Simulation summary

InGaZnO<sub>4</sub> (IGZO) [No. 10], Ga vacancy, Ga and Zn ordered in rows, charge 0, spin 1/2, about C1 symmetry, nucleus: In with 6 O at 2.15 to 2.22 Å, 3.88 Å from the atom with the most spin | DD-PBE0 on HSE06 geometries (remark: the state is in doubt) | e²Qq/h of ¹¹⁵In 191 MHz | atomic spin population (Voronoi partitioning) 0.000 electrons
c-indium oxide, Co dopant on an In site, charge +1, spin 1/2, on the In site with 6 O at a mean 2.18 Å, about S6 symmetry, nucleus: In with 6 O at 2.17 to 2.21 Å, 5.07 Å from the atom with the most spin, mean of 6 alike | HSE | e²Qq/h of ¹¹⁵In 157 MHz | asymmetry parameter of the electric-field-gradient (EFG) tensor 0.18 | atomic spin population (Voronoi partitioning) 0.000 electrons